PBEsol run on GeS, free-standing 2D crystal (remark: doubtful: it relaxed to a cell whose proportions differ from the given one's by over 8%) finished: ionization potential = 4.63 eV
PBE run on InSbTe3, free-standing 2D crystal, +1.6% biaxial strain in its plane (remark: doubtful) finished: ionization potential = 5.30 eV
HSE06@PBE run on MoSeTe, free-standing 2D crystal, +1.2% uniaxial strain in its plane, at right angles to a shortest lattice vector finished: ionization potential = 5.11 eV
PBEsol run on SbInSe2Te, free-standing 2D crystal (remark: doubtful) finished: ionization potential = 4.76 eV
r2SCAN run on Sb2SeTe2, free-standing 2D crystal finished: ionization potential = 5.18 eV
revTPSS run on GeSe2, free-standing 2D crystal, +3.2% biaxial strain in its plane finished: ionization potential = 5.96 eV
HSE06 run on MnBi2Te4, free-standing 2D crystal, +1.6% biaxial strain in its plane (remark: doubtful: the step to a band edge, which was taken from another method's bands, may not hold here) finished: ionization potential = 5.28 eV
HSE06@PBE run on GeBi2S2Te2, free-standing 2D crystal finished: ionization potential = 5.17 eV
PBEsol run on GeSb2Se2Te2, free-standing 2D crystal, +1.2% biaxial strain in its plane (remark: doubtful) finished: ionization potential = 4.45 eV
LDA run on Pb2SSe, free-standing 2D crystal (remark: doubtful) finished: ionization potential = 4.54 eV
PBE run on Ga6Te3Se2S, free-standing 2D crystal, +1% biaxial strain in its plane (remark: doubtful) finished: ionization potential = 5.65 eV
PBE0@PBE run on Bi3SbSe6, free-standing 2D crystal finished: ionization potential = 6.38 eV